First-principles data

Crystal & System & Functional & Remark & Result \\
\hline
pristine TiN(100) & reaction [C6H6N]* + ZnEt2 → Et* + [C6H6N]ZnEt (ZnEt2 = diethylzinc) at a full inhibitor layer of aniline (bound by aniline → C6H6N* + ½ H2; 4.5 per nm²), 1.78 nm² supercell, gas pressure 10 Pa & transition-state theory on optB88-vdW//r2SCAN+rVV10 & not checked against measurements; from a constrained structure, not a true saddle; with estimated vibrations & Arrhenius activation energy of the reaction from the adsorbed state (250 °C) 2.17 eV; log10 of the rate constant of the reaction from the adsorbed state in s⁻¹ (250 °C) -7.6; log10 of the reverse rate constant in s⁻¹ (250 °C) 12.6; log10 of the reaction probability per collision (250 °C) -20.3 \\
bare (0001) face of ruthenium & reaction HfCp(NMe2)3 → C11H22HfN3* + H* (by C-H scission; HfCp(NMe2)3 = (cyclopentadienyl)tris(dimethylamido)hafnium) at a full inhibitor layer of 1-octanethiol (bound by OctSH → C8H17S* + ½ H2; 5.7 per nm²), less one molecule per cell,, 1.57 nm² supercell, gas pressure 10 Pa & transition-state theory on optB88-vdW//r2SCAN+rVV10 & not checked against measurements; from a constrained structure, not a true saddle; the inhibitors move aside, over an unknown barrier; the reference layer relaxed to a lower form; with estimated vibrations & Arrhenius activation energy of the reaction from the adsorbed state (250 °C) 3.97 eV; log10 of the rate constant of the reaction from the adsorbed state in s⁻¹ (250 °C) -29.9; log10 of the reaction probability per collision (250 °C) -42.3 \\
model SiOCH: methylated a-SiO$_{2}$, 2.8 Si-CH$_{3}$ nm⁻², 1.4 OH nm⁻² & reaction O-H* + Ni(dmap)2 → O-Ni(dmap)* + Hdmap (Ni(dmap)2 = bis(1-dimethylamino-2-propoxo)nickel) at a full inhibitor layer of (dimethylamino)trimethylsilane (bound by SiMe3(NMe2) + H* → SiC3H9* + C2H7N; 0.7 per nm²), 1.45 nm² supercell, gas pressure 10 Pa & transition-state theory on optB88-vdW//r2SCAN+rVV10 & not checked against measurements; an unconfirmed saddle; one patch of a glass that a learned potential made; the slab may have a lower form; with estimated vibrations & Arrhenius activation energy of the reaction from the adsorbed state (250 °C) 1.10 eV; log10 of the rate constant of the reaction from the adsorbed state in s⁻¹ (250 °C) 3.6; log10 of the reverse rate constant in s⁻¹ (250 °C) 10.1; log10 of the reaction probability per collision (250 °C) -7.0 \\
a-HfO$_{2}$ with a surface OH coverage of 6.7 per nm² & reaction O-H* + GaMe3 → O-GaMe2* + CH4 (GaMe3 = trimethylgallium) at a full inhibitor layer of aniline (bound by aniline + OH* → C6H6N* + H2O; 4.2 per nm²), 1.19 nm² supercell, gas pressure 10 Pa & transition-state theory on optB88-vdW//r2SCAN+rVV10 & not checked against measurements; one patch of a glass that a learned potential made; with estimated vibrations & Arrhenius activation energy of the reaction from the adsorbed state (250 °C) 1.35 eV; log10 of the rate constant of the reaction from the adsorbed state in s⁻¹ (250 °C) -5.0; log10 of the reverse rate constant in s⁻¹ (250 °C) -9.3; Arrhenius activation energy of desorption of the gaseous product (250 °C) 0.07 eV; log10 of the rate constant of desorption of the gaseous product in s⁻¹ (250 °C) 11.9; log10 of the reaction probability per collision (250 °C) -16.0 \\
bare W(110) & reaction [C4H9S]* + HfCp2Cl2 → Cl* + [C4H9S]Hf(C5H5)2Cl (HfCp2Cl2 = dichlorobis(cyclopentadienyl)hafnium) at a full inhibitor layer of butanethiol (bound by BuSH → C4H9S* + ½ H2; 6.1 per nm²), 1.48 nm² cell, gas at 10 Pa & transition-state theory on rev-vdW-DF2//r2SCAN+rVV10 & not checked against measurements; an inhibitor lifts off the surface, over an unknown barrier; from a constrained structure, not a true saddle; with estimated vibrations & Arrhenius activation energy of the reaction from the adsorbed state (250 °C) 6.19 eV; log10 of the rate constant of the reaction from the adsorbed state in s⁻¹ (250 °C) -47.6; log10 of the reaction probability per collision (250 °C) -63.1 \\
bare (111) face of copper & reaction [C4H3S]* + Ru(tmm)(CO)3 → [C4H3S]Ru(tmm)(CO)2* + CO (Ru(tmm)(CO)3 = tricarbonyl(trimethylenemethane)ruthenium) at a full inhibitor layer of thiophene (bound by thiophene → C4H3S* + ½ H2; 4.7 per nm²), less one molecule per cell,, 1.48 nm² supercell, gas pressure 10 Pa & transition-state theory on r2SCAN+rVV10 & not checked against measurements; an unconfirmed saddle; with estimated vibrations & Arrhenius activation energy of the reaction from the adsorbed state (250 °C) 1.87 eV; log10 of the prefactor of the reaction from the adsorbed state in s⁻¹ (250 °C) 12.6; log10 of the rate constant of the reaction from the adsorbed state in s⁻¹ (250 °C) -5.4; log10 of the reverse rate constant in s⁻¹ (250 °C) 7.2; log10 of the reaction probability per collision (250 °C) -18.8 \\